{"formula": "GaAl3N3P", "sg": "Amm2", "xc": "LDA", "cell volume per atom [A^3/atom]": 12}
{"formula": "ScLuSe2BrCl", "sg": "Pmm2, no. 25", "xc": "r2SCAN+D3(BJ)", "cell volume per atom [A^3/atom]": 27}
{"formula": "NiCu2ScB", "sg": "P4/mmm, no. 123", "xc": "HSE06", "cell volume per atom [A^3/atom]": 13}
{"formula": "TaNbCo4Al6", "sg": "I4/mmm", "xc": "PET-OMAD-S (machine-learned potential)", "cell volume per atom [A^3/atom]": 13}